Simulation summary

r2SCAN predicts that CoPtPdNi$_5$ (space group P4/mmm) (+1% strain along the [110] axis, no transverse cell relaxation) has a net moment of 0.77 μB/atom.

GLLB-SC predicts that Y$_6$WS$_{12}$ (space group R$\bar{3}$) (-2.4% equibiaxial strain in (0001), other strain components zero) has a hole mass (harmonic mean over directions) of 0.653 m_e.

LDA gives cubic perovskite barium bismuthate (pressurized to 2 GPa) a bulk modulus of 134 GPa. Experiment gives BaBiO3 (C2/m) a bulk modulus of 157 GPa (high-pressure X-ray diffraction).

MACE-MPA-0 (machine-learned potential) gives NaLi3PtO4 (space group P1) a bulk modulus of 39 GPa.

OFR2 predicts that Fe$_4$CoPd$_2$Ni (space group P4/mmm) has a calculated band gap of 0.00 eV.

r2SCAN+D3(BJ) gives HfVPb$_3$S$_{10}$ (space group P3m1) a volume of 22.7 Å³/atom.

PBEsol gives PuIn$_3$ (space group Pm$\bar{3}$m) (remark: not the ground state) a density of 10.23 g/cm³, a mean distance to the nearest neighbour of 3.233 Å, a lattice constant a of 4.571 Å and a mean distance from the In site to its 12 nearest neighbours of 3.233 Å. In experiments on it, the density is 9.9 g/cm³ (partially ordered AuCu3 type, X-ray) and a = 4.61 Å (Cu3Au type).

HSE06+D3(BJ) gives HfZr$_2$STe$_5$ (space group Cm) (remark: doubtful: it includes the strain energy of another functional's geometry) an energy of formation of -1.13 eV/atom.

PBEsol+U predicts that MgCuZn$_2$O$_4$ (space group I$\bar{4}$2m) (lattice parameters set to MgCdZn$_2$O$_4$ values) has a net moment of 0.13 μB/atom.

MS1 gives C4H6N4O3Se2 (space group P-1) (-0.8% biaxial strain in the (100) plane) a calculated band gap of 3.48 eV.

r2SCAN+D3(BJ) gives Ti$_2$Se$_3$Te (space group P$\bar{6}$m2) (uniaxial strain ε = +1.2% along [0001]) a density of states within about 0.4 eV of the Fermi level of 0.541 states/eV per atom, an energy relative to the unstrained cell of 0.210 meV/atom and a uniaxial stress, positive in tension of 0.381 GPa.

MACE-MPA-0 (machine-learned potential) predicts that cubic Cs₂O₆RuSc (space group No. 225) has an energy of formation of -1.72 eV/atom.

PET-OMat-S (machine-learned potential) predicts that VNi4S4 (space group I-42m) has a shear modulus (Hill average) of 45.17 GPa, a Young's modulus (Hill average) of 119.4 GPa, an elastic constant C11 of 171.5 GPa, an elastic constant C12 of 78.36 GPa, an elastic constant C13 of 86.96 GPa and an elastic constant C33 of 156.3 GPa.

PBEsol predicts that Rb$_2$SrZn$_2$S$_4$ (space group C2/m) (lattice parameters set to Rb$_2$CaZn$_2$S$_4$ values) has a mean distance to the nearest neighbour of 2.575 Å and a mean distance from the Sr site to its 10 nearest neighbours of 3.081 Å.

vdW-DF predicts that InSc$_2$CSn (space group P4/mmm) (lattice parameters set to AgSc$_2$CSn values) has a density of states within about 0.2 eV of the Fermi level of 0.397 states/eV per atom.

r2SCAN gives AgPt$_7$ (space group R$\bar{3}$m) (pressurized to 5 GPa) a volume of 15.2 Å³/atom.